Formula & Symmetry & Functional & net spin moment [μB/atom] \\
\hline
Cu2MoO4 & R-3 & r2SCAN+U & 0.00 \\
CuPtO2 & Pmna & r2SCAN+U & 0.00 \\
C14 Mn2Ti & - & DFT-r2SCAN & 0.00 \\
Sn2GaBr5 & I4/mcm & r2SCAN+rVV10 & 0.00 \\